Computed values

- a-In–Ga–Zn–O with cation ratio In:Ga:Zn = 2:1:2, Zn atom (bonded to 4 O and 1 H; to 4 O without the defect; 1.80 Å from the defect) at interstitial H (charge -1; as H on metal; nearest metals In at 1.8 Å, Zn at 1.8 Å, In at 3.0 Å, Zn at 3.1 Å and Zn at 3.2 Å): HSE06 on r2SCAN geometries (remark: such values missed their lab check; a learned potential made the glass; usually not the lowest form at this charge) quadrupole coupling C_Q of ⁶⁷Zn -15.8 MHz
- amorphous InGaZnO4 of low density (5.24 g/cm³), Zn atom (bonded to 4 O; 2.51 Å from the defect) at interstitial H (charge -1; as H on metal; nearest metals In at 1.8 Å, Zn at 2.0 Å, Zn at 2.4 Å, Zn at 2.5 Å and In at 3.2 Å): LAK on r2SCAN geometries (remark: such values missed their lab check; a learned potential made the glass; usually not the lowest form at this charge) quadrupole coupling C_Q of ⁶⁷Zn 16.3 MHz
- a-In–Ga–Zn–O with cation ratio In:Ga:Zn = 2:1:1, Zn atom (neighbours O at 1.89, 1.90, 1.95 and 1.98 Å; nearest metal Zn at 2.70 Å; 2.35 Å from the defect) at an O vacancy (charge +2; the missing O was bonded to 2 In and 1 Zn; nearest metals In at 2.2 Å, Zn at 2.4 Å, In at 2.4 Å, In at 3.1 Å and Zn at 3.2 Å): HSE06 on r2SCAN geometries (remark: such values missed their lab check; a learned potential made the glass) quadrupole coupling C_Q of ⁶⁷Zn -19.3 MHz, field-gradient asymmetry η 0.69
- amorphous In-Ga-Zn oxide (In:Ga:Zn = 1:3:6), Zn atom (bonded to 4 O; to 5 O without the defect; 2.51 Å from the defect) at an O vacancy holding one H (charge +1; as H on metal; the missing O was bonded to 2 Ga and 2 Zn; nearest metals Ga at 1.8 Å, Ga at 2.3 Å, Zn at 2.3 Å, Zn at 2.5 Å and Zn at 3.2 Å): LAK on r2SCAN geometries (remark: such values missed their lab check; a learned potential made the glass) quadrupole coupling C_Q of ⁶⁷Zn 30.5 MHz
- a-In–Ga–Zn–O with cation ratio In:Ga:Zn = 2:1:3, Zn atom (bonded to 4 O; 3.88 Å from the defect) at an O vacancy holding one H (charge +1; as H on metal; the missing O was bonded to 1 In, 1 Ga and 2 Zn; nearest metals Ga at 1.8 Å, Zn at 2.0 Å, Zn at 2.4 Å, In at 2.6 Å and Zn at 3.5 Å): HSE06 on r2SCAN geometries (remark: such values missed their lab check; a learned potential made the glass) quadrupole coupling C_Q of ⁶⁷Zn 30.3 MHz
- a-In–Ga–Zn–O with cation ratio In:Ga:Zn = 1:1:2, Zn atom (neighbours O at 1.88, 1.91 and 2.00 Å; H at 1.80 Å; nearest metal In at 3.05 Å; 1.8 Å from the defect) at an O vacancy holding two H (charge +2; as one H on metal and a hydroxyl; the missing O was bonded to 1 In, 1 Ga and 2 Zn; nearest metals In at 2.0 Å, Zn at 2.2 Å, Zn at 2.4 Å, Ga at 2.6 Å and Zn at 3.5 Å): LAK on r2SCAN geometries (remark: such values missed their lab check; a learned potential made the glass; includes a lasting rearrangement of the glass) quadrupole coupling C_Q of ⁶⁷Zn -27.8 MHz, field-gradient asymmetry η 0.28
- a-In–Ga–Zn–O with cation ratio In:Ga:Zn = 4:2:3, Zn atom (bonded to 3 O; to 4 O without the defect; 3.77 Å from the defect) at an O vacancy holding one H (charge -1; as H on metal; the missing O was bonded to 1 In, 1 Ga and 1 Zn; nearest metals Zn at 1.8 Å, In at 1.8 Å, In at 2.8 Å, In at 2.9 Å and Ga at 3.1 Å): r2SCAN (remark: such values missed their lab check; a learned potential made the glass; metals trap two of the electrons, and in HSE06 such forms are almost never as stable as charge +1) quadrupole coupling C_Q of ⁶⁷Zn 47.4 MHz, field-gradient asymmetry η 0.69
- a-In–Ga–Zn–O with cation ratio In:Ga:Zn = 5:1:6, Zn atom (bonded to 4 O; 3.37 Å from the defect) at interstitial H (charge +1; as a hydroxyl; nearest metals Zn at 2.4 Å, Zn at 2.5 Å, In at 2.5 Å, Zn at 2.5 Å and Ga at 2.6 Å): HSE06 on r2SCAN geometries (remark: such values missed their lab check; a learned potential made the glass) quadrupole coupling C_Q of ⁶⁷Zn 14.2 MHz